DFT results

[binary-encounter-Bethe (BEB) theory on Hartree-Fock orbitals with an ωB97M-V threshold] gaseous AlMeI, name: iodo(methyl)aluminium (remark: not checked against measurements): total electron ionization (EI) cross-section maximum = 11.9 Å², electron energy at the ionization cross section maximum = 55 eV
[RPBE on rescaled r²SCAN geometries] MoSi2 in I4/mmm, #139, freestanding 1.81 nm thick membrane with (110) surface orientation, made, 8 atomic layers thick, top surface covered by an ordered hydrogen overlayer at 5.6 atoms nm⁻²: density of states at the Fermi energy per conductor atom = 0.219 states/(eV atom)
[RPBE//rev-vdW-DF2] an adlayer of PF3 on Mo/N-terminated β-Mo2N(001), 1.08 nm² cell (remark: not checked against measurements; at best metastable in rev-vdW-DF2): average adsorption energy per adsorbate at a coverage of 0.9 nm⁻² (negative if bound) = -0.86 eV, average adsorption energy per adsorbate at a coverage of 3.7 nm⁻² (negative if bound) = -0.71 eV, average adsorption energy per adsorbate at a coverage of 4.6 nm⁻² (negative if bound) = -0.55 eV
[r²SCAN-D4//ωB97X-D3(BJ)] ionizing collision of an electron with a free IrHF2 molecule producing IrHF + F⁺ + 2e (remark: not checked against measurements; a ground state's spin is unsure): thermodynamic threshold (T = 0 K) = 22.58 eV
[DFT (LDA)] perovskite-type CaHfO3, 0% biaxially strained (110) film, P-1 structure, pseudo-cubic axes a ≤ b, single-domain fixed-strain response at 0 K (remark: not checked against measurements): minimum principal static relative permittivity = 23.3, intermediate principal static relative permittivity = 25.1, highest principal value of the static permittivity tensor = 43.6
[transition-state theory on rev-vdW-DF2//r²SCAN+rVV10] bare Cu(111), reaction RuO4 → RuO3* + O* at a full inhibitor layer of butylamine (bound by BuNH2 → C4H10N* + ½ H2; 6.1 per nm²), 1.48 nm² cell, gas at 10 Pa (remark: not checked against measurements; from a constrained structure, not a true saddle; the adsorbed precursor is ionized, so this holds only at about one per cell; the rate leaves out the wait in a deeper state, so may be far too fast; the top may be a constrained point on the way into the layer; with estimated vibrations): log₁₀ of the net reaction rate per surface site (s⁻¹) at 150 °C, side reactions ignored = -13.3, log₁₀ of the net reaction rate per surface site (s⁻¹) at 250 °C, side reactions ignored = -10.6, log₁₀ of the net reaction rate per surface site (s⁻¹) at 350 °C, side reactions ignored = -8.8
[HSE06 (relaxed in HSE06)] V_O in a-In-Ga-Zn-O (In:Ga:Zn = 1:3:2), 168-atom supercell, sample 2, EF at the CBM, referenced to ½O2 (remark: a learned potential made the glass; not checked against measurements; corrected for the glass's own relaxation): formation energy of the most favorable site in the +2 charge state = 2.61 eV
[harmonic transition-state theory on optB88-vdW//rev-vdW-DF2] reaction Ni(Me-amd)* → Ni* + Me-amd* on Al/Ni-terminated NiAl(110) precovered with 4.3 CN per nm², 0.94 nm² cell, Me-amd: N,N'-dimethylacetamidinate (remark: the same calculation in rev-vdW-DF2 missed its lab check on clean surfaces' barriers; the layer rearranges into a higher form than its reference, and a lower one may exist; the saddle has no imaginary mode on a rigid slab; the search may have missed a lower arrangement of the layer): lg(k_rev/s⁻¹) at 300 °C, site-normalised, unit coverages = 7.0
[PBE0-D3(BJ)//ωB97X-D3(BJ)] the gas-phase dissociative electron attachment e⁻ + Mo(tBu)F5 → MoF5 + tBu⁻ (remark: not checked against measurements): thermodynamic threshold (T = 0 K) = 1.09 eV
[r²SCAN+rVV10] Cu adatom on free-standing 1H-MoS2 monolayer with a θ = 21.8° 5-7 tilt GB featuring S-S bonds, saddle-point geometry for through-sheet diffusion: E_def of the sheet = 1.11 eV
[rev-vdW-DF2//r²SCAN+rVV10] otherwise H-passivated Si(110) surface, reaction F* + H* → HF(g) (recombinative desorption) at two bonded surface atoms (Ge-F and Ge-H), surface supercell of 1.25 nm² (remark: not checked against measurements): reaction energy to the separated products = 1.56 eV, surface reaction energy excluding product desorption = 1.38 eV, product desorption energy = 0.18 eV
[RPBE ΔSCF on r²SCAN+rVV10 geometries] Mo(110) (clean surface), F atom (in CF; bonded to C) of reacted CF2 (split into CF (on Mo) and F (on Mo)), at a coverage of 0.89/nm² (remark: its lab check passed, but had no case like this; other products may be lower): Fermi-referenced F 1s XPS binding energy calibrated to a single measured peak = 685.21 eV
[PBEsol on HSE06 geometries] diamond cubic Si in Fd-3m, N on Si's site next to a vacancy of Si, charge 0, spin 1/2, about Cs symmetry, nucleus: Si with 4 Si at 2.35 to 2.36 Å, 5.88 Å from the atom with the most spin: site spin magnetisation (Voronoi-cell integration) = 0.015 electrons
[DD-r²SCAN] alpha-Al2O3 in R-3c, interstitial Au, net spin 0 μB at charge +5 and 1 μB at charge +4 (remark: the same atoms are lower as another defect; one charge is never the lowest (negative U); an unsure charge correction; such barriers missed their lab check, and real ones can be far lower): classical thermal barrier for hole capture from the 1D configuration-coordinate model, starting charge state +4 = 0.05 eV, non-radiative hole-capture barrier by Marcus theory, starting from charge state +4 = 0.05 eV
[DFT (r2SCAN)] B4 ZnO, niobium substitutional on zinc, charge state +3: mean Bader charge on 4 O atoms at 1.9 Å from the defect centre = -1.21 e, Bader charge on a single O atom at 2.2 Å from the defect centre = -1.30 e, mean Bader charge on 3 Zn atoms at 3.2 Å from the defect centre = 1.28 e, mean Bader charge on 7 Zn atoms at 3.4 Å from the defect centre = 1.28 e, Bader charge on a single Zn atom at 5.4 Å from the defect centre = 1.23 e
[scalar-relativistic r²SCAN] isolated system of one neutral titanium atom and one neutral osmium atom, lowest-energy state found, zero impact parameter, as a function of c.m. collision energy (remark: not checked against measurements): classical turning point at 300 eV = 0.841 Å, classical turning point at 1000 eV = 0.628 Å, classical turning point at 3000 eV = 0.4497 Å
[RPBE on rescaled rev-vdW-DF2 geometries] layer of atomic O on the Si-terminated C54-TiSi2(111) surface, axes a < b < c, 4.4 O atoms/nm² (remark: the same calculation in rev-vdW-DF2 missed its lab check on pure metals; the clean surface is partly reconstructed): mean adsorption energy per O atom (O taken from gaseous H2O minus H2, negative if exothermic) = -0.87 eV
[binary-encounter-Bethe (BEB) theory on Hartree-Fock orbitals with an ωB97M-V threshold] gaseous GeCl(NMe2), name: chloro(dimethylamido)germanium (remark: not checked against measurements): total ionisation cross section σ_ion for 70 eV electrons = 14.3 Å², total ionisation cross section σ_ion for 100 eV electrons = 13.7 Å², total ionisation cross section σ_ion for 200 eV electrons = 10.6 Å², total ionisation cross section σ_ion for 500 eV electrons = 6.10 Å², total ionisation cross section σ_ion for 1000 eV electrons = 3.67 Å²
[detailed balance with unit sticking on optB88-vdW//rev-vdW-DF2] Co(acac)3 adsorbed on Al/Co-terminated CoAl(110), acac: acetylacetonate (remark: the same calculation in rev-vdW-DF2 missed its lab check on binding energies): base-10 logarithm of the desorption rate constant in s⁻¹ at 200 °C = -1.3, base-10 logarithm of the desorption rate constant in s⁻¹ at 300 °C = 2.9, base-10 logarithm of the desorption rate constant in s⁻¹ at 400 °C = 5.8
[DFT (r2SCAN)] non-crystalline InGaZnO4, O atom (bonded to 2 In, 1 Ga and 1 Zn; 2.92 Å from the defect) at an O vacancy holding one H (charge -1; as H on metal; the missing O was bonded to 2 In and 1 Zn; nearest metals In at 1.9 Å, Zn at 2.2 Å, In at 2.2 Å, Ga at 3.3 Å and Ga at 3.6 Å) (remark: not checked against measurements; a learned potential made the glass; it may ionize in a larger cell; metals trap two of the electrons, and in HSE06 such forms are almost never as stable as charge +1; includes a lasting rearrangement of the glass; without the cell's charged background, about 0.2 eV higher per unit of positive charge; with the core hole its sign may differ): O 1s BE shift (initial state only) vs. mean O BE of the defect-free film = 0.03 eV, initial-state contribution to the O 1s binding energy shift, referenced to the same atom with no defect present = -0.13 eV
[DFT (r2SCAN)] Al substituting for Sc at the Σ5 (210)[001] symmetric tilt grain boundary in L12 Al3Sc, 0.89 solute atoms/nm²: min. Al-Al interatomic distance, d_min = 2.61 Å, nearest-neighbor Al-Sc distance (shortest) = 2.88 Å, additional expansion perpendicular to the boundary plane vs. the clean boundary = 0.00 Å
[DD-PBE0] nitrogen incorporated in place of oxygen in an amorphous oxide of In, Ga and Zn in the atomic ratio 3:2:1, n-type limit (EF at the CBM), chemical potentials set by ½N2 and ½O2, original first shell of the O site: Ga at 1.84 Å, In at 2.08 and 2.11 Å (remark: a learned potential made the glass; not checked against measurements, and a related check on crystals missed; a single hole may be bound too weakly; one site in one model): defect formation energy, q = 0 = 4.62 eV
[r²SCAN+rVV10] wurtzite Al0.67Sc0.33N(0001) capacitor with short-circuited Ir(110) electrodes, 8 cation layers thick, ordered alloy with zigzag minority-cation chains, fcc Ir strained to match the film, abrupt interfaces, single domain, layers numbered from the interface the polarization points away from (remark: not checked against measurements): Fermi-level density of states of cation layer 7 = 0.010 per eV per cation, Fermi-level density of states of cation layer 8 = 0.042 per eV per cation
[PBEsol on HSE06 geometries] a-Al2O3/a-InGa3Zn2O8 stack, W on Ga's site with added H (charge +4; 2.8 Å into the amorphous InGa3Zn2O8 from the interface; nearest its centre are H at 1.7 Å, W at 1.7 Å and O at 1.9 Å) in a stack (remark: atoms' shifts narrowly missed their lab check; one small model of the interface; includes a wider rearrangement of the stack; a lower structure may be missing): defect-induced initial-state Ga 2p CLS of a single atom at 2.9 Å from the centre of the defect = 0.43 eV, defect-induced initial-state In 3d CLS of a single atom at 3.1 Å from the centre of the defect = 0.77 eV, defect-induced initial-state Ga 2p CLS of a single atom at 3.2 Å from the centre of the defect = 0.69 eV, defect-induced initial-state O 1s CLS of a single atom at 3.4 Å from the centre of the defect = 0.59 eV, defect-induced initial-state O 1s CLS of a single atom at 3.6 Å from the centre of the defect = 1.54 eV, mean initial-state Zn 2p core-electron binding energy shift (ΔCEBE) induced by the defect on 2 atoms lying 3.9 Å from its centre = 0.45 eV